At the r²SCAN level, WNi12Ge3 (P4/mmm) shows an optical dielectric constant (real part, 633 nm) of -11 and an imaginary part of the dielectric constant at a wavelength of 633 nm of 30.